First-principles data

Compound, Case, Method, Remark, Result
Mn in place of one Ru atom in the top plane of the Ru(10-11) surface, -, RPBE on rescaled rev-vdW-DF2 geometries, the same calculation in rev-vdW-DF2 missed its lab check on pure metals, "ΔE_subst with atomic Mn(g) as source and Ru(s) as sink -3.61 eV; E_seg (vs. equivalent site 4.4 Å deep, negative when this site is preferred) -0.40 eV"
Sb substituting for one N atom 0.8 Å below the N-terminated (10-11) surface of TaN in the ε phase, relaxed Sb position: off-site, rev-vdW-DF2, this method missed its lab check on pure metals, "ΔE_sub, N replaced by Sb, references gaseous SbH3 − 3/2 H2 (for Sb) and gaseous NH3 − 3/2 H2 (for N) -0.47 eV; E_seg (vs. equivalent site 4.8 Å deep, negative when this site is preferred) -8.94 eV"
Ni in place of one Si atom 5.1 Å below the Si-terminated C49-TiSi2(021) surface, axes a < c < b, BEEF-vdW on rescaled rev-vdW-DF2 geometries, the same calculation in rev-vdW-DF2 missed its lab check on pure metals; the real surface would probably be partly covered by its own adatoms, "Ni-for-Si replacement energy (reference states: ferromagnetic solid for Ni, elemental solid for Si) 0.14 eV"
Nb in place of one Cu atom 2.1 Å below the Cu(111) surface, -, BEEF-vdW on rescaled rev-vdW-DF2 geometries, the same calculation in rev-vdW-DF2 missed its lab check on pure metals, "substitution energy E_sub (Nb on the Cu site, elemental solid reference states) 1.31 eV; E_seg (vs. equivalent site 4.1 Å deep, negative when this site is preferred) 0.06 eV"
Rh in place of one W atom 2.2 Å below the W(110) surface, -, rev-vdW-DF2, this method missed its lab check on pure metals, "substitution energy E_sub (Rh on the W site, elemental solid reference states) 0.76 eV; E_seg (vs. equivalent site 4.4 Å deep, negative when this site is preferred) -0.06 eV"
CoSi(100) slab with one Nb atom substituted at the Co site 0.9 Å below its Co/Si-terminated surface, -, r2SCAN+rVV10 on rescaled rev-vdW-DF2 geometries, the same calculation in rev-vdW-DF2 missed its lab check on pure metals; the slab may have a lower magnetic state; the clean slab may be magnetic, E_f(Nb_Co) vs. solid Nb and FM bulk Co 0.64 eV
Ru in place of one Si atom 5.0 Å below the Ni/Si-terminated NiSi(010) surface, axes b < a < c, r2SCAN+rVV10 on rescaled rev-vdW-DF2 geometries, the same calculation in rev-vdW-DF2 missed its lab check on pure metals, "substitution energy E_sub (Ru on the Si site, elemental solid reference states) 2.86 eV"
Mo in place of one Ti atom 3.8 Å below the Si/Ti-terminated Ti5Si3(0001) surface, -, RPBE on rescaled rev-vdW-DF2 geometries, the same calculation in rev-vdW-DF2 missed its lab check on pure metals, "substitution energy E_sub (Mo on the Ti site, elemental solid reference states) 0.17 eV"
La on W's site in amorphous Ni55W45, mean over sites, PBEsol on r2SCAN geometries, not checked against measurements; a learned potential made the glass; only 1 site gave a value, E_f of the substitutional defect relative to bulk La and bulk W 1.29 eV
one Pd atom filling a single Zr vacancy 1.1 Å beneath the Si-terminated (021) facet of ZrSi2, lattice constants c < a < b, rev-vdW-DF2, this method missed its lab check on pure metals, "substitution energy E_sub (Pd on the Zr site, elemental solid reference states) 1.67 eV; E_seg (vs. equivalent site 4.6 Å deep, negative when this site is preferred) -1.23 eV"
Bi_Ru substitutional defect in amorphous Ru50Ti50, averaged over sites, RPBE on r2SCAN geometries, not checked against measurements; a learned potential made the glass, E_f of the substitutional defect relative to bulk Bi and bulk Ru 1.45 eV
Zn in place of one Al atom 4.2 Å below the Al/Ru-terminated RuAl(110) surface, -, RPBE on rescaled rev-vdW-DF2 geometries, the same calculation in rev-vdW-DF2 missed its lab check on pure metals, "substitution energy E_sub (Zn on the Al site, elemental solid reference states) 1.65 eV"
Pd substituting for one Mo atom at a depth of 4.6 Å in Si-terminated hexagonal MoSi2(10-11), -, RPBE on rescaled rev-vdW-DF2 geometries, the same calculation in rev-vdW-DF2 missed its lab check on pure metals, "substitution energy E_sub (Pd on the Mo site, elemental solid reference states) 1.37 eV"
one W atom filling a single Ti vacancy 0.4 Å beneath the Si/Ti-terminated (210) facet of TiSi, axes b < c < a, rev-vdW-DF2, this method missed its lab check on pure metals; not fully relaxed, "substitution energy E_sub (W on the Ti site, elemental solid reference states) 1.19 eV; E_seg (vs. equivalent site 5.1 Å deep, negative when this site is preferred) -0.20 eV"
Pt on Ta's site in amorphous Ir45Ta55, mean over sites, PBEsol on r2SCAN geometries, not checked against measurements; a learned potential made the glass; only 2 sites gave a value, E_f of the substitutional defect relative to bulk Pt and bulk Ta -0.51 eV
Nb substituting for one Al atom at a depth of 2.9 Å in Al-terminated NiAl(100), -, RPBE on rescaled rev-vdW-DF2 geometries, the same calculation in rev-vdW-DF2 missed its lab check on pure metals; the clean slab may be magnetic, "substitution energy E_sub (Nb on the Al site, elemental solid reference states) 1.37 eV"
one Ge atom filling a single Si vacancy 2.1 Å beneath the Sc-terminated (010) facet of ScSi, lattice constants c < a < b, r2SCAN+rVV10 on rescaled rev-vdW-DF2 geometries, "the same calculation in rev-vdW-DF2 missed its lab check on pure metals; run without spin, though it may be magnetic", "substitution energy E_sub (Ge on the Si site, elemental solid reference states) -0.03 eV"
Be on Ti's site in amorphous Ti42Si8N50, mean over sites, r2SCAN, not checked against measurements; a learned potential made the glass, E_f of the substitutional defect relative to bulk Be and bulk Ti 1.37 eV
La_Cu substitutional defect in amorphous Cu50Ta50, averaged over sites, RPBE on r2SCAN geometries, not checked against measurements; a learned potential made the glass; only 2 sites gave a value, E_f of the substitutional defect relative to bulk La and bulk Cu 2.18 eV
Rh in place of one Ir atom 3.8 Å below the Ir(100) surface, -, r2SCAN+rVV10 on rescaled rev-vdW-DF2 geometries, "the same calculation in rev-vdW-DF2 missed its lab check on pure metals; the real surface reconstructs, unlike this one", "substitution energy E_sub (Rh on the Ir site, elemental solid reference states) -0.10 eV"
zinc incorporated substitutionally at one lattice site 1.7 Å into ferromagnetic nickel from its (100) surface, -, RPBE on rescaled rev-vdW-DF2 geometries, the same calculation in rev-vdW-DF2 missed its lab check on pure metals, "E_f(Zn_Ni) vs. solid Zn and FM bulk Ni -0.33 eV; E_seg (vs. equivalent site 5.2 Å deep, negative when this site is preferred) 0.07 eV"